First-principles data

* Ni(CH2CHCH2)2* -> Ni(CH2CHCH2)(CH2CHCH)* + H* on δ-Ni2Si(100) with Ni termination, in the b < a < c setting: optB88-vdW//rev-vdW-DF2 (remark: the same calculation in rev-vdW-DF2 missed its lab check) activation barrier relative to the adsorbed reactant 0.83 eV
* amorphous ternary oxide containing indium and zinc in a mole ratio of 1 to 5, O atom (bonded to 1 In and 3 Zn; to 2 In and 2 Zn without the defect; 2.61 Å from the defect) at interstitial H (charge -1; as H on metal; nearest metals In at 1.8 Å, Zn at 2.7 Å, In at 2.8 Å, Zn at 2.9 Å and Zn at 2.9 Å): r²SCAN (remark: such values missed their lab check; a learned potential made the glass; usually not the lowest form at this charge; includes a lasting rearrangement of the glass) ¹⁷O NMR quadrupolar coupling parameter C_Q -3.47 MHz, EFG tensor asymmetry 0.80
* 4H-SiC, interstitial Zn atom (Zn_i), 4H structure, net charge +2: r2SCAN + T-matrix (remark: not checked against measurements; the defect's scattering is probably a little low; a charged defect's resonance can depend on the cell's size) f_res,min from the phonon scattering phase shifts, sharp or broad resonance 5.3 THz
* I41/amd TiO2 (anatase) as a freestanding (101) slab 6 cation layers thick, 2×1 cell, bare, doped with 1 N for O and 1 F for O per 39 Å² cell, dopants in the second cation layer: r2SCAN+rVV10 (remark: not checked against measurements) distance between the closest pair of N and F atoms 2.57 Å, mean per-bond change in bond vector at large distances from the dopants 0.02 Å
* clean niobium (110) surface, ordered monolayer of the phosphonic acid C12H27O3P (R-PO(OH)2 → RPO3H* + ½ H2, R = dodecyl), Γ = 3.72 molecules nm⁻², 2/cell: optB88-vdW on rev-vdW-DF2 geometries (remark: this kind of calculation missed its lab check; such changes were mostly too negative; noisy by about 0.05 eV) work function shift ΔΦ on coating -1.98 eV
* one C atom on free-standing graphene with a divacancy whose 4 rim atoms are replaced by N and O in turn: rev-vdW-DF2 on r2SCAN+rVV10 geometries (remark: r2SCAN+rVV10 missed the one such barrier measured; only between two bound sites, not for getting free; assumes that the spin changes freely; leaving the opening costs more; changing places with one of the sheet's atoms may be far easier; partly strain, at r2SCAN+rVV10's lattice constant) sheet-crossing barrier Eb referenced to the landing site 0.94 eV
* amorphous 1:4:1 indium-gallium-zinc oxide, Zn atom (bonded to 4 O; 3.53 Å from the defect) at interstitial H (charge -1; as H on metal; nearest metals Ga at 1.7 Å, Zn at 1.8 Å, Ga at 2.8 Å, Ga at 3.0 Å and Ga at 3.1 Å): r²SCAN (remark: not checked against measurements; a learned potential made the glass; usually not the lowest form at this charge; without the cell's charged background, about 0.2 eV higher per unit of positive charge; with the core hole its sign may differ) initial-state Zn 1s binding energy relative to the average for zinc in the defect-free film 0.04 eV, change in the atom's initial-state Zn 1s binding energy on introducing the defect -0.21 eV
* hexagonal BN, C-N pair (C_B–N_B), at the measured lattice, charge 0, spin 1/2, about C1 symmetry, nucleus: N with 1 N at 1.40 Å and 2 B at 1.43 to 1.47 Å, 1.4 Å from the atom with the most spin: DD-PBE0 on HSE06 geometries isotropic hyperfine parameter A_iso of ¹⁴N -3.59 MHz, ¹⁴N dipolar HFCC A_dip (A∥ = A_iso + 2A_dip) 2.59 MHz, ¹⁴N quadrupole coupling constant e²qQ/h 3.78 MHz, integrated spin magnetization in the atom's Voronoi volume 0.043 electrons
* NbAl3 (space group I4/mmm), D022 structure, under a constant hydrostatic pressure of 4 GPa, in tension along [100], other stresses relaxed, stress and strain counted from the hydrostatic state: PBEsol (remark: not checked against measurements; in r2SCAN an instability sets in before the peak) ideal tensile strength σ_ideal at the first Cauchy stress maximum 23.6 GPa, ε_eng at peak tensile stress 14.4 %
* clean α-quartz SiO2(0001), its surface capped by siloxane (Si-O-Si) bridges, gain peak (mostly the umbrella of CH3 bonded to Si) in the infrared difference spectrum (after less before, reacting groups only, field normal to the surface, 20 cm-1 line width) of the step SiMe3(NMe2) → SiMe3* + NMe2*, A_cell = 1.4 nm²: r2SCAN+rVV10 (remark: such values missed their lab check in r2SCAN+rVV10; the product may have lower forms) harm. freq. 1272 cm^-1
* (CH3)3CNH2* dissociation to CH3C(CH2)(CH3)NH2* + H* on CO/Ru(0001) with 7.9 CO species/nm², lateral cell area: 1.02 nm²: optB88-vdW//rev-vdW-DF2 (remark: the same calculation in rev-vdW-DF2 missed its lab check on clean surfaces' barriers; any barrier to entering the layer is left out) transition-state energy referenced to the vapour-phase reactant -1.09 eV
* cleavage of the Si–Ge bond by aqueous OH⁻ in the SiH2(GeH3)-GeH3 cluster model of SiGe, +1 explicit H2O, [etchant] = 1 M, associative route: LC-ωPBE-D3(BJ)/SMD//B3LYP-D4 (remark: this method missed its lab check; with so few waters the separated reactants lie too high, so the etchant seems too reactive) ΔGRC relative to isolated reactants (T = 25 °C) 26.2 kJ mol⁻¹, ΔG‡(TS1) vs. separated reactants (Si–O formation, 25 °C) 44.7 kJ mol⁻¹, free-energy difference at 25 °C (first intermediate, an adduct, minus separated reactants) 9.4 kJ mol⁻¹, Gibbs free energy of TS2 (Si–Ge bond cleavage) relative to the separated reactants at 25 °C 31.6 kJ mol⁻¹, Gibbs free energy of the second intermediate (bond cleaved, new group on the central atom) relative to the separated reactants at 25 °C 3.0 kJ mol⁻¹, G(TS3, H transfer) − G(isolated reactants) at 25 °C 11.5 kJ mol⁻¹
* GaP (F-43m) with Mg on 6.25% of the Ga sites (1.5×10²¹ cm⁻³), periodic array of neutral dopants, at the undoped r2SCAN lattice, no spin-orbit coupling: TASK on r2SCAN geometries (remark: not checked against measurements) conduction band energy at the L point with respect to the CBM in the pristine host 0.239 eV, dopant-induced change in the L-valley offset from the conduction band edge -0.053 eV, energy of the Γ valley above the CBM (undoped) 0.808 eV, doping-induced change in the conduction valley offset EΓ − Ec -0.012 eV
* hydroxylated β-Ga2O3(010), with 5.8 terminal OH and 5.8 bridging OH per nm², O atom (in CH3O3S; bonded to S; accepting an H bond from O; one of 2 alike) of the adsorbed product of the step OH* + MeSO3H → O3SMe* + H2O, coverage 0.73 per nm²: PBEsol ΔSCF on r2SCAN+rVV10 geometries (remark: its lab check passed, but had no case like this; the product may have lower forms) O 1s BE (vs. E_vac of the adsorbate-free surface, one-point calibration to experiment) 536.93 eV, O 1s core-level shift with respect to the substrate line 1.16 eV
* diamond-cubic Ge (space group Fd-3m), vacancy of Ge next to interstitial H, at the measured lattice, charge 0, spin 1/2, about Cs symmetry, nucleus: Ge with 4 Ge at 2.45 to 2.47 Å, 4.17 Å from the atom with the most spin, mean of 2 alike: PBEsol on HSE06 geometries (remark: probably depends on the cell's size; sensitive to the k-mesh) integrated spin magnetization in the atom's Voronoi volume 0.033 electrons
* bilayer of H-MoSTe (S-Mo-Te from the bottom) on H-MoSTe (Te-Mo-S from the bottom) midway between AbA BaB and AbA CbC stacking, stacking written from the bottom layer up, anion sites capitalized: LDA (remark: not checked against measurements; rough, as the gap is nearly or fully closed) ΔE relative to AbA BaB stacking 13.36 meV per unit cell, perpendicular distance between facing atomic planes of neighbouring layers 2.944 Å